compound	space group	theory	result
CoPt2Ni	Pmmm	GGA-PBE	lowest zone-center optical phonon frequency (negative if imaginary) 80.69 1/cm
ScCuTe2	P3m1	PET-OMat-S (machine-learned potential)	volume 26 Å^3/atom